Calculated properties

formula  space group  case  functional  work function [eV]
Ti5Fe2Ru8Sn2Si3  C2/m  (30-2) face, spin polarisation off  r2SCAN+rVV10  4.50
Mn5As4  Cmc21  (130) surface  r2SCAN  4.60
LaScGe  Pnma  (101) face  r2SCAN  2.55
Ti2Al5Ge  P-4m2  (111) surface  r2SCAN  4.19
GaAl3B5  P-6m2  (0001) surface  r2SCAN  4.24
AsTe5  Cmmm  (011) face  r2SCAN+rVV10  4.67
PtTe4  C2/m  (111) face  r2SCAN+rVV10  4.92
Fe5GeSi2  Cmcm  (110) face  r2SCAN  4.93
NaTa3N4  P-3m1  (0001) face  r2SCAN  2.30
Fe3Al4  C2/m  (001) face  r2SCAN  4.32
BaCo2Al9  P6/mmm  (10-10) face, spin polarisation off  r2SCAN  3.43
Zr5Ir3Au7  Imm2  (110) face  r2SCAN  4.41